DFT results

Within rev-vdW-DF2, adsorbed CCHCCHCHCC on Ru(0001) (remark: this method missed its lab check) is found to have a formation energy (against CH4(g) and H2(g)) of 7.06 eV.
MgGa2 (space group Pbam) (r2SCAN structure, axes c < a < b) was studied in PBEsol + Boltzmann transport with a constant mean free path (remark: the same calculation in r2SCAN missed its lab check; so anisotropic that a polycrystal's value can lie far from the mean), where its apparent carrier density from the size of the mean Hall coefficient at 295 K equals 2.24 ×10²² cm⁻³ and its Hall mobility at 295 K per nm of mean free path equals 1.68 cm²/(V s).
Within HSE06-D3(BJ)//r²SCAN+rVV10, the reaction SiH4(g) + H* → SiH3* + H2(g) (exchange with a surface group; the molecule's Si atom gives one of its own H atoms to the leaving group, and takes the surface's) at a surface Si atom on H-terminated Si0.75Ge0.25(001)-(2×1) at the in-plane lattice parameter of Si (−1.0% strain) (2.36 nm² cell) (remark: not checked against measurements; one random arrangement of the alloy) is found to have an adsorption energy before reaction (negative if bound) of -0.30 eV, a reaction energy (from the separated reactants to the separated products) of -0.28 eV, a reaction energy (from the separated reactants to the adsorbed products, before desorption) of -0.33 eV and a desorption energy of the gaseous product of 0.05 eV.
An In atom (with a share of the trapped electrons; neighbours O at 2.15, 2.19, 2.20 and 2.20 Å; nearest metal Ga at 2.57 Å; 2.91 Å from the defect) at interstitial H (charge -1; as a hydroxyl; nearest metals Ga at 2.3 Å, In at 2.7 Å, Ga at 2.9 Å, In at 2.9 Å and Ga at 2.9 Å) in amorphous 2:2:1 indium-gallium-zinc oxide was studied in HSE06 on r²SCAN geometries (remark: such values missed their lab check, which had only other elements; a learned potential made the glass; metals trap two of the electrons, and in HSE06 such forms are almost never as stable as charge +1), where its quadrupole coupling C_Q of ¹¹⁵In equals 255 MHz and its field-gradient asymmetry η equals 0.81.